At the HSEsol level, a neutral niobium vacancy (site 2 of 2) in Nb3Ti5C4 (space group Cm) (24-atom supercell) shows a density of states within about 0.4 eV of the Fermi level of 0.393 states/eV per atom.
At the r2SCAN level, a copper-on-silver substitution in Ga9Ag2Mg3 (space group C2/m) (1 of 4 replaced) shows a density of states within about 0.4 eV of the Fermi level of 0.262 states/eV per atom.
At the OFR2 level, a bismuth-on-silicon substitution (next to 4 Si and 4 Zr) in zirconium disilicide (space group C2/c) (1 of 20 replaced) shows a density of states within about 0.4 eV of the Fermi level of 0.327 states/eV per atom.
According to r2SCAN, a neutral arsenic vacancy (site 1 of 2) in Al2GaN2As (space group P1) (24-atom supercell) has a density of states within about 0.4 eV of the Fermi level of 0.117 states/eV per atom.
According to HISS, a zinc-on-gold substitution in A15 AuTa3 (space group Pm-3n) (1 of 8 replaced) has a density of states within about 0.4 eV of the Fermi level of 0.729 states/eV per atom.
According to rev-vdW-DF2, a neutral gallium vacancy (9-fold site) in Ga4Co2Hf3 (space group P3) (27-atom supercell) has a density of states within about 0.4 eV of the Fermi level of 0.560 states/eV per atom.
At the WC level, GaSc4N3 (space group P6_3/mmc) shows a density of states within about 0.4 eV of the Fermi level of 0.246 states/eV per atom.
According to HSE06, Ta5Sb (space group P2/m) has a density of states within about 0.4 eV of the Fermi level of 0.495 states/eV per atom.
According to LDA, a nitrogen-on-oxygen substitution in Cu6YO8 (space group Fm-3m) (1 of 32 replaced) has a density of states within about 0.4 eV of the Fermi level of 0.464 states/eV per atom.
According to r2SCAN+SOC, RbF2 (space group I4/mmm) (remark: doubtful: the average over energy may be far from the value at the Fermi level itself, and can even change the other way) has a density of states within about 0.4 eV of the Fermi level of 0.863 states/eV per atom.
According to PBEsol, an indium-on-aluminum substitution in Al2CuMo (space group P4/mmm) (x_In = 25%) has a density of states within about 0.4 eV of the Fermi level of 0.554 states/eV per atom, a net spin moment of the cell of 0.000 μB and a largest spin moment on one atom of 0.000 μB.
According to HSE06+D3(BJ), YSb4Te7 (space group P-3m1) has a density of states within about 0.4 eV of the Fermi level of 0.369 states/eV per atom.
According to LDA, a hafnium-on-aluminum substitution in NiAs-type aluminum arsenide (1 of 18 replaced) (remark: doubtful) has a density of states within about 0.4 eV of the Fermi level of 0.174 states/eV per atom.
According to PBEsol, an oxygen-on-nitrogen substitution (next to 2 Hf and 4 Ti) in Ti3HfC2N2 (space group Pmmm) (x_O = 12.5%) has a density of states within about 0.4 eV of the Fermi level of 0.283 states/eV per atom.
At the HSE06 level, a nickel-on-palladium substitution in Cu4PdEr (space group F-43m) (1 of 4 replaced) shows a density of states within about 0.4 eV of the Fermi level of 0.389 states/eV per atom, a spin polarisation near the Fermi level of 6.15 %, a net spin moment of the cell of 13.5 μB and a largest spin moment on one atom of 3.092 μB.
At the mBEEF level, a nickel-on-cobalt substitution in Co3CrTa2 (space group R-3m) (1 of 12 replaced) shows a density of states within about 0.4 eV of the Fermi level of 1.149 states/eV per atom.